{"formula": "Ta2Si (ditantalum silicide)", "sg": "I4/mcm", "xc": "DFT-r2SCAN", "DOS within ~0.2 eV of E_F [states/eV per atom]": 0.500, "VRH shear modulus G [GPa]": 119.6, "Young's modulus E in the Hill approximation [GPa]": 305.5, "elastic stiffness c11 [GPa]": 358.1, "elastic stiffness c12 [GPa]": 174.9, "elastic stiffness c13 [GPa]": 159.1}